{"formula": "Ni2Pd3Co", "sg": "C2/m, monoclinic", "case": "uniaxial [001] strain of -3%", "xc": "LDA", "lattice constant a [Å]": 13.55, "lattice constant b [Å]": 2.669, "lattice constant c [Å]": 4.280, "density [g/cm³]": 11.19, "mean distance to the nearest neighbour [Å]": 2.519, "shortest distance from Pd to its first shell of neighbours [Å]": 2.518}
{"formula": "ordered Ta0.5Nb0.5As0.5P0.5", "sg": "Imm2, orthorhombic", "case": "(001) plane strained biaxially by -1%", "xc": "PBE", "lattice constant a [Å]": 3.357, "lattice constant b [Å]": 3.381, "lattice constant c [Å]": 11.73, "density [g/cm³]": 9.475, "mean distance to the nearest neighbour [Å]": 2.554, "shortest distance from As to its first shell of neighbours [Å]": 2.603}